Simulation summary

1. clean bixbyite In₂O₃(111) surface, surface In atom (bonded to 5 O, and to F of the adsorbate; 0.8 Å below the adsorbate-free surface's top heavy atom; one of 2 alike) beside reacted HF (split into F (on In) and H (on O)), adsorbate coverage of 0.56 per nm²: HSE06 ΔSCF on r2SCAN+rVV10 geometries (remark: its lab check passed, but had no case like this; its calibration, in a metal, may not carry over; other products may be lower) In 3d5/2 binding energy (referenced to the vacuum level of the adsorbate-free surface, calibrated to one measured line) 449.61 eV
2. bixbyite yttria, Oᵢ-Al_Y pair, charge +1, spin 1/2, on the Y site with 6 O at a mean 2.28 Å, about C1 symmetry, nucleus: O with 3 Y at 2.25 to 2.34 Å and 1 O at 2.52 Å, with the most spin: HSE06 hybrid DFT (remark: this charge is never the stable one) net p-electron spin within the atom's projector augmented-wave sphere 0.635 electrons